Simulation summary

[PBE] SnP2S6, 2D slab, in-plane ε_xx = ε_yy = +2%: average nearest-neighbor distance = 2.118 Å, vertical distance between the top and bottom atoms = 3.383 Å, shortest Sn–X distance (X in the first shell) = 2.633 Å, distance from tin to the furthest atom in its first coordination sphere = 2.633 Å
[PBE] CdZn3S4 [P3m1], +4.5% shear strain between [0001] and [11-20]: average nearest-neighbor distance = 2.376 Å, shortest Zn–X distance (X in the first shell) = 2.350 Å, distance from zinc to the furthest atom in its first coordination sphere = 2.400 Å
[PBE+D3(BJ)] VWS2Se2 [P3m1], same cell size and shape as WMoS2Se2: average nearest-neighbor distance = 2.419 Å, mean distance between the vanadium site and the 6 closest atoms = 2.412 Å
[PBEsol] Zr3SiO8 [Amm2], same cell size and shape as Zr3TiO8: average nearest-neighbor distance = 1.940 Å, mean distance between the silicon site and the 4 closest atoms = 1.856 Å
[r2SCAN] Ti2HfBa3O9 [P4/mmm], same cell size and shape as Ba3HfZr2O9: average nearest-neighbor distance = 2.238 Å, mean distance between the titanium site and the 6 closest atoms = 2.078 Å
[PBEsol] GaSbSeTe2 [Imm2], +1.5% uniaxial deformation along [001], cell otherwise fixed: average nearest-neighbor distance = 2.901 Å, shortest Ga–X distance (X in the first shell) = 2.813 Å, distance from gallium to the furthest atom in its first coordination sphere = 3.003 Å
[PBE] Pt5Co2Mn3 [P2/m], shear strain of +3.38% between the [001] and [010] directions: average nearest-neighbor distance = 2.647 Å, shortest Pt–X distance (X in the first shell) = 2.640 Å, distance from platinum to the furthest atom in its first coordination sphere = 2.907 Å
[PBE] SnMgSi2O7 [C2], shear strain of +1.12% between the [001] and [010] directions: average nearest-neighbor distance = 1.716 Å, shortest O–X distance (X in the first shell) = 1.620 Å, distance from oxygen to the furthest atom in its first coordination sphere = 1.657 Å
[r2SCAN] GaAgSeTe [P4mm], same cell size and shape as NaGaSeTe: average nearest-neighbor distance = 2.841 Å, mean distance between the silver site and the 13 closest atoms = 3.293 Å
[PBEsol] MgGeTi2O6 [R3], (11-20) biaxial strain, ε_∥ = +3%, ε_⊥ = 0: average nearest-neighbor distance = 1.927 Å, shortest O–X distance (X in the first shell) = 1.859 Å, distance from oxygen to the furthest atom in its first coordination sphere = 2.520 Å
[PBE] CdZn5S4Se2 [P3m1], +1.6% uniaxial strain along [1-100], other dimensions held: average nearest-neighbor distance = 2.396 Å, shortest Se–X distance (X in the first shell) = 2.470 Å, distance from selenium to the furthest atom in its first coordination sphere = 2.675 Å
[r2SCAN] Zr2TiHfO8 [P-1], (001) biaxial strain, ε_∥ = +3%, ε_⊥ = 0: average nearest-neighbor distance = 2.052 Å, shortest O–X distance (X in the first shell) = 1.985 Å, distance from oxygen to the furthest atom in its first coordination sphere = 2.169 Å
[PBEsol] Ga2Sb2S3Te3, 2D slab: average nearest-neighbor distance = 2.454 Å, vertical distance between the top and bottom atoms = 7.844 Å, length of lattice vector a = 3.969 Å, b-axis lattice constant = 6.413 Å, mean distance between the gallium site and the 6 closest atoms = 2.810 Å
[PBE] Cu6AgCo [P4/mmm], (001) biaxial strain, ε_∥ = -3%, ε_⊥ = 0: average nearest-neighbor distance = 2.504 Å, shortest Ag–X distance (X in the first shell) = 2.541 Å, distance from silver to the furthest atom in its first coordination sphere = 2.634 Å
[r2SCAN] ZnHgCdTe3 [Imm2], (001) biaxial strain, ε_∥ = +3%, ε_⊥ = 0: average nearest-neighbor distance = 2.809 Å, shortest Te–X distance (X in the first shell) = 2.738 Å, distance from tellurium to the furthest atom in its first coordination sphere = 2.887 Å
[PBE] AlInAsSb [R3m], (0001) biaxial strain, ε_∥ = -3.6%, ε_⊥ = 0: average nearest-neighbor distance = 2.533 Å, shortest Al–X distance (X in the first shell) = 2.444 Å, distance from aluminum to the furthest atom in its first coordination sphere = 2.622 Å
[PBE] Sb2SeTe2, sheet, +0.5% biaxial strain in its plane: average nearest-neighbor distance = 2.980 Å, vertical distance between the top and bottom atoms = 7.248 Å, shortest Se–X distance (X in the first shell) = 2.845 Å, distance from selenium to the furthest atom in its first coordination sphere = 2.845 Å
[PBE] BiSnSbTe4, 2D slab, in-plane ε_xx = ε_yy = +3%: average nearest-neighbor distance = 3.136 Å, vertical distance between the top and bottom atoms = 10.89 Å, shortest Bi–X distance (X in the first shell) = 3.103 Å, distance from bismuth to the furthest atom in its first coordination sphere = 3.320 Å
[r2SCAN] NbSi6C7 [R3m], (0001) biaxial strain, ε_∥ = +2%, ε_⊥ = 0: average nearest-neighbor distance = 1.918 Å, shortest Si–X distance (X in the first shell) = 1.893 Å, distance from silicon to the furthest atom in its first coordination sphere = 1.933 Å
[PBE] ordered Sc0.8Al0.2N [R-3m], -1.5% uniaxial deformation along [11-20], cell otherwise fixed: average nearest-neighbor distance = 2.191 Å, shortest Al–X distance (X in the first shell) = 2.113 Å, distance from aluminum to the furthest atom in its first coordination sphere = 2.149 Å
[PBEsol] HfZnCu2S4 [I-4], +2% uniaxial deformation along [110], cell otherwise fixed: average nearest-neighbor distance = 2.317 Å, shortest Cu–X distance (X in the first shell) = 2.299 Å, distance from copper to the furthest atom in its first coordination sphere = 2.303 Å
[PBE] YTe (yttrium monotelluride) [Fm-3m], same cell size and shape as LaTe: average nearest-neighbor distance = 3.244 Å, mean distance between the yttrium site and the 6 closest atoms = 3.244 Å
[r2SCAN] AuI [Cmcm], on the lattice of InI (remark: doubtful): average nearest-neighbor distance = 2.610 Å, mean distance between the gold site and the 9 closest atoms = 3.626 Å
[PBE] PdCo [P-6m2], same cell size and shape as CoCu: average nearest-neighbor distance = 2.499 Å, mean distance between the palladium site and the 12 closest atoms = 2.535 Å
[r2SCAN+D3(BJ)] ZrSSe [P21/m], same cell size and shape as SnSSe: average nearest-neighbor distance = 2.601 Å, mean distance between the zirconium site and the 6 closest atoms = 2.630 Å
[r2SCAN] Cr3Si-type triniobium aluminide, (110) biaxial strain, ε_∥ = +1%, ε_⊥ = 0: average nearest-neighbor distance = 2.670 Å, shortest Nb–X distance (X in the first shell) = 2.592 Å, distance from niobium to the furthest atom in its first coordination sphere = 3.240 Å
[PBEsol] LaPtBi (lanthanum platinum bismuthide) [F-43m], same cell size and shape as DyPtBi: average nearest-neighbor distance = 2.885 Å, mean distance between the lanthanum site and the 4 closest atoms = 2.885 Å
[PBEsol] MgGeNP [P3m1], +2% uniaxial deformation along [11-20], cell otherwise fixed: average nearest-neighbor distance = 2.024 Å, shortest P–X distance (X in the first shell) = 2.340 Å, distance from phosphorus to the furthest atom in its first coordination sphere = 2.352 Å
[PBEsol] As2SeTe2, 2D slab, same cell size and shape as Sb2SeTe2: average nearest-neighbor distance = 2.851 Å, vertical distance between the top and bottom atoms = 6.183 Å, mean distance between the arsenic site and the 6 closest atoms = 2.856 Å
[PBE] Ta2O5 [Pmmn], +1.5% uniaxial strain along [010], other dimensions held: average nearest-neighbor distance = 1.937 Å, shortest Ta–X distance (X in the first shell) = 1.901 Å, distance from tantalum to the furthest atom in its first coordination sphere = 2.259 Å
[PBEsol] cubic caesium lead chloride [Pm-3m], (111) biaxial strain, ε_∥ = +1.6%, ε_⊥ = 0: average nearest-neighbor distance = 3.067 Å, shortest Cl–X distance (X in the first shell) = 2.837 Å, distance from chlorine to the furthest atom in its first coordination sphere = 2.837 Å
[PBEsol] Ca2MgPdCd [Imm2], on the lattice of Ca2MgPdZn: average nearest-neighbor distance = 2.843 Å, mean distance between the cadmium site and the 3 closest atoms = 2.796 Å